First-principles data

With r2SCAN meta-GGA, we obtain for Dy2RhGa3 (Cm) a formation energy of -0.84 eV atom⁻¹.